DFT (LDA) gives Sn3STe2 (P3m1) (ordered, space group P3m1, 17% unlike pairs) a formation energy of -0.36 eV per atom.